In₂B₂P₃As in P3m1
functional: rev-vdW-DF2
E_f: 0.05 eV atom⁻¹